First-principles data

HSE06 with spin–orbit coupling predicts that the AlGaAs (Al fraction 0.125)/GaAs heterojunction on GaAs(110) has a conduction-band edge of GaAs above that of Al0.125Ga0.875As of -0.0627 eV, a valence-band edge of Al0.125Ga0.875As above that of GaAs of -0.0734 eV, a calculated band gap Eg of Al0.125Ga0.875As of 1.44 eV and a calculated band gap Eg of GaAs of 1.30 eV.